crystal & space group & method & calculated minimum vertical band gap [eV] \\
\hline
tetragonal Mg$_3$Zn$_2$Te$_5$ & I-4m2 & DFT-LDA & 1.473 \\